Within rev-vdW-DF2, CH3C(CH2)(CH3)N(ads) → CH3C(CH2)CH3(ads) + N(ads) on the Mo(321) surface (remark: not checked against measurements) is found to have a ΔE of reaction with adsorbates at infinite separation of -0.13 eV.
CH3C(CH)CHC(CH2)CH3* + O* -> CH3C(C)CHC(CH2)CH3* + OH* on Ru (0001) was studied in RPBE//rev-vdW-DF2 (remark: not checked against measurements), where its ΔE of reaction with adsorbates at infinite separation equals 0.26 eV.